First-principles data

1. substrate-free ZrO2 film 6 cation layers thick, cut parallel to the (101) plane of the tetragonal P42/nmc crystal, indices referred to a 3.6 × 3.6 × 5.2 Å cell, clean surfaces, 2 In substituting for Zr and 1 O vacancy per 45 Å² surface cell, dopants in the second cation layer from the surface: r2SCAN on r2SCAN+rVV10 geometries (remark: the same calculation in r2SCAN+rVV10 missed its lab check; the doped film is only metastable with the dopants in the middle; includes a rearrangement of a face with the dopants in the middle) In segregation energy relative to the film centre, negative when favourable -0.422 eV per In